Calculated properties

reduced-density amorphous InGaZnO$_{4}$ (ρ = 4.75 g cm⁻³), O atom (bonded to 1 Ga and 2 Zn; 3.97 Å from the defect) at interstitial H (charge +1; as a hydroxyl; nearest metals Ga at 2.4 Å, Zn at 2.6 Å, Ga at 3.2 Å, In at 3.2 Å and Ga at 3.4 Å) by HSE06 on r²SCAN geometries (remark: such values missed their lab check; a learned potential made the glass; includes a lasting rearrangement of the glass) -> quadrupole coupling C_Q of ¹⁷O 4.86 MHz